First-principles data

* slab model of the orthorhombic Pca21 Hf0.5Zr0.5O2 (101) surface (free-standing, 8 cation layers), polar axis c, Hf and Zr in alternate planes, with 3 NH3 taken up on each face per 37 Å² cell: r2SCAN+rVV10 (remark: not checked against measurements; it may have no barrier to the lower form; only metastable) effective coordination number (ECN) in cation layer 1, counting from the positively polarised face 6.2, effective coordination number (ECN) in cation layer 2, counting from the positively polarised face 6.6, effective coordination number (ECN) in cation layer 3, counting from the positively polarised face 6.6, effective coordination number (ECN) in cation layer 4, counting from the positively polarised face 6.6, effective coordination number (ECN) in cation layer 5, counting from the positively polarised face 6.5, effective coordination number (ECN) in cation layer 6, counting from the positively polarised face 6.5